Calculated properties

BaPtSb (space group No. 187) / HSE06 hybrid DFT / N(E) within ~0.2 eV of EF: 0.540 states/eV per atom / avg. Fermi velocity vF: 5.522 10⁵ m/s
CaSc2Ni3 (space group P4/mmm) / r2SCAN meta-GGA / N(E) within ~0.2 eV of EF: 0.660 states/eV per atom
MgAl3 (space group Pm-3m) / DFT (PBEsol) / N(E) within ~0.2 eV of EF: 0.342 states/eV per atom / orientationally averaged unscreened plasma frequency: 9.665 eV / orientation-averaged ρλ product: 7.031 10⁻¹⁶ Ω m²
AgCuZr (space group No. 107) / AM05 / N(E) within ~0.2 eV of EF: 0.529 states/eV per atom / avg. Fermi velocity vF: 2.793 10⁵ m/s
MnNi3Ga2 (space group P-3m1), +1.5% biaxial strain in the (0001) plane / r2SCAN+rVV10 / N(E) within ~0.2 eV of EF: 0.592 states/eV per atom / spin polarization P close to the Fermi level: -30.70 % / maximum local spin moment: 3.810 μ_B / E_strain: 6.080 meV per atom / mean biaxial stress (tension positive): 5.232 GPa
Cu3InMg3 (space group No. 166) / r2SCAN meta-GGA (remark: doubtful) / N(E) within ~0.2 eV of EF: 0.307 states/eV per atom
AsInPt5 (space group No. 123) / r2SCAN meta-GGA / N(E) within ~0.2 eV of EF: 0.160 states/eV per atom
TiTaCu (space group P4/nmm) / SCAN / N(E) within ~0.2 eV of EF: 0.895 states/eV per atom
La2Cu2GeZn (space group P-6m2) / HSE06 hybrid DFT / N(E) within ~0.2 eV of EF: 0.719 states/eV per atom
ZrTe2 (space group R-3m), at 4.5 GPa / r2SCAN+D3(BJ)-ATM+SOC / N(E) within ~0.2 eV of EF: 0.273 states/eV per atom / avg. Fermi velocity vF: 5.677 10⁵ m/s
Hf3Te2 (space group No. 139), -0.75% biaxial strain in the (001) plane / DFT-LDA / N(E) within ~0.2 eV of EF: 0.515 states/eV per atom
BGa2In2Sb5 (space group No. 119) / r2SCAN meta-GGA / N(E) within ~0.2 eV of EF: 0.050 states/eV per atom
HfN4Zr3 (space group No. 221) / PBEsol+SOC / N(E) within ~0.2 eV of EF: 0.328 states/eV per atom
AsLiMgPt (space group No. 216), on the lattice of LiMgPtSb / DFT (PBEsol) / N(E) within ~0.2 eV of EF: 0.183 states/eV per atom / avg. Fermi velocity vF: 6.068 10⁵ m/s
epsilon-FeSi-type nickel monosilicide, -3% biaxial strain in the (001) plane / LDA (VWN) / N(E) within ~0.2 eV of EF: 0.283 states/eV per atom
B2Ga2N3Sb (space group No. 160) / DFT (PBEsol) / N(E) within ~0.2 eV of EF: 0.126 states/eV per atom
TaW3Nb2 (space group Cmm2), on the lattice of TaW3Mo2 / HSE06 hybrid DFT / N(E) within ~0.2 eV of EF: 0.594 states/eV per atom
IrV5 (space group No. 65) / DFT (PBEsol) / N(E) within ~0.2 eV of EF: 0.648 states/eV per atom / G_VRH: 102.8 GPa / Hill Young's modulus EH: 270.0 GPa / Poisson's ratio (Voigt–Reuss–Hill average): 0.313 / polycrystalline longitudinal elastic wave velocity vl: 6.290 km/s / speed of sound (shear waves, polycrystal): 3.281 km/s
Ge2La2OY2 (space group No. 139) / r2SCAN-L (remark: doubtful: the average over energy may be far from the value at the Fermi level itself, and can even change the other way) / N(E) within ~0.2 eV of EF: 0.993 states/eV per atom
AuLaSn (space group No. 194) / DFT (PBEsol) / N(E) within ~0.2 eV of EF: 0.415 states/eV per atom / orientationally averaged unscreened plasma frequency: 1.991 eV / bare in-plane plasma frequency ωp,ab: 2.265 eV / bare c-axis plasma frequency ωp,c: 1.274 eV / orientation-averaged ρλ product: 56.23 10⁻¹⁶ Ω m² / basal-plane ρλ: 46.35 10⁻¹⁶ Ω m²
TeTi3 (space group No. 194) / HSE12s / N(E) within ~0.2 eV of EF: 0.828 states/eV per atom
Zr2GaS4 (space group P2/m) / SG4 / N(E) within ~0.2 eV of EF: 0.310 states/eV per atom
Al2Hf3W (space group No. 164) / PBEsol+SOC / N(E) within ~0.2 eV of EF: 0.299 states/eV per atom
C4SiTaV2 (space group No. 156), at 4.5 GPa / r2SCAN meta-GGA / N(E) within ~0.2 eV of EF: 0.400 states/eV per atom